beta-trisilicon tetranitride [No. 176], technetium substitutional on silicon (TcSi), charge +1, spin 1, about Cs symmetry, nucleus: N with 2 Si at 1.73 to 1.75 Å and 1 Tc at 1.88 Å, 1.88 Å from the atom with the most spin, mean of 2 alike; DD-PBE0 on HSE06 geometries; a_iso(¹⁴N): -0.38 MHz; axial part b of the ¹⁴N hyperfine interaction (A∥ = a_iso + 2b): 3.12 MHz; C_Q(¹⁴N): -1.80 MHz; spin-up minus spin-down electron count in the atom's Voronoi cell: 0.136 electrons
BN [F-43m], O on N's site next to a vacancy of B, charge -1, spin 1/2, about Cs symmetry, nucleus: N with 3 B at 1.47 to 1.49 Å, 2.74 Å from the atom with the most spin, mean of 2 alike; HSE06 hybrid DFT; a_iso(¹⁴N): 11.9 MHz; axial part b of the ¹⁴N hyperfine interaction (A∥ = a_iso + 2b): 5.22 MHz; C_Q(¹⁴N): -2.53 MHz; η: 0.05; spin-up minus spin-down electron count in the atom's Voronoi cell: 0.092 electrons; local s-channel spin population (PAW-sphere projection): 0.005 electrons
GaN (gallium mononitride), lithium-aluminum pair (LiGa–AlGa), charge -1, spin 1/2, about C1 symmetry, nucleus: N with 4 Ga at 1.95 to 1.96 Å, 2.99 Å from the atom with the most spin, the higher in isotropic coupling's size of 2 such; DD-PBE0 on HSE06 geometries; a_iso(¹⁴N): 3.84 MHz; axial part b of the ¹⁴N hyperfine interaction (A∥ = a_iso + 2b): 2.56 MHz; C_Q(¹⁴N): 0.21 MHz; spin-up minus spin-down electron count in the atom's Voronoi cell: 0.045 electrons
wurtzite AlN [P63mc], Hf on Al's site next to Hf on Al's site, charge -1, spin 1/2, about Cs symmetry, nucleus: N with 2 Al at 1.77 to 1.83 Å and 2 Hf at 2.09 Å, 2.09 Å from the atom with the most spin; r2SCAN on HSE06 geometries (remark: in a test radical the isotropic part was over 25% off the all-electron value); a_iso(¹⁴N): 4.79 MHz; axial part b of the ¹⁴N hyperfine interaction (A∥ = a_iso + 2b): 2.01 MHz
α-quartz germanium oxide [No. 152], nitrogen-nitrogen pair (NO–NO), charge -1, spin 1/2, about C1 symmetry, nucleus: N with 2 Ge at 1.81 Å, part of the defect and with the most spin; DD-PBE0 on HSE06 geometries (remark: this charge is never the stable one); a_iso(¹⁴N): 30.0 MHz; axial part b of the ¹⁴N hyperfine interaction (A∥ = a_iso + 2b): 40.5 MHz; C_Q(¹⁴N): -4.03 MHz; spin-up minus spin-down electron count in the atom's Voronoi cell: 0.879 electrons
zircon (ZrSiO4), nitrogen-lanthanum pair (NO–LaZr), charge +1, spin 1/2, about C1 symmetry, nucleus: N with 1 O at 1.37 Å, 1 Si at 1.81 Å, 1 Zr at 2.26 Å and 1 La at 2.64 Å, part of the defect and with the most spin; HSE06 hybrid DFT (remark: a lower, rearranged state exists); a_iso(¹⁴N): 38.5 MHz; axial part b of the ¹⁴N hyperfine interaction (A∥ = a_iso + 2b): 36.8 MHz; C_Q(¹⁴N): -6.68 MHz; η: 0.66; spin-up minus spin-down electron count in the atom's Voronoi cell: 0.671 electrons; local s-channel spin population (PAW-sphere projection): 0.022 electrons
HfZrO4 (hafnium zirconate) [No. 7], silicon-nitrogen pair (SiHf–NO), polar orthorhombic phase, Hf and Zr in alternate (001) planes, charge +2, spin 1/2, on the O site with 2 Hf and 2 Zr at a mean 2.19 Å, about C1 symmetry, nucleus: N with 1 O at 1.36 Å, 1 Si at 1.81 Å and 1 Zr at 2.39 Å, part of the defect and with the most spin; DD-PBE0 on HSE06 geometries; a_iso(¹⁴N): 33.5 MHz; axial part b of the ¹⁴N hyperfine interaction (A∥ = a_iso + 2b): 37.8 MHz; spin-up minus spin-down electron count in the atom's Voronoi cell: 0.682 electrons